Calculated properties

## BiNiO3 (space group P4mm, #99)
GGA-PBE results
density of states within about 0.2 eV of the Fermi level: 0.342 states/eV per atom

## ZrWMo2N4 (space group P2/m), at 4.5 GPa
rSCAN results
density of states within about 0.2 eV of the Fermi level: 0.440 states/eV per atom

## SrAl4 (space group I4/mmm, #139)
LAK results
density of states within about 0.2 eV of the Fermi level: 0.223 states/eV per atom

## LuAuGe (space group P63mc, #186), uniaxially strained by +0.5% along [0001]
GGA-PBEsol results
remark: doubtful
density of states within about 0.2 eV of the Fermi level: 0.155 states/eV per atom

## ZrMoS4 (space group P-6m2, #187), using the ZrMoSe4 cell parameters
rVV10 results
remark: doubtful
density of states within about 0.2 eV of the Fermi level: 0.216 states/eV per atom

## TaNb2N3 (space group P-6m2)
r²SCAN results
density of states within about 0.2 eV of the Fermi level: 0.065 states/eV per atom

## Ta2Co (space group I4/mcm)
SCAN results
density of states within about 0.2 eV of the Fermi level: 0.837 states/eV per atom

## TaOTe (space group Pmn21)
GGA-PBEsol results
density of states within about 0.2 eV of the Fermi level: 0.602 states/eV per atom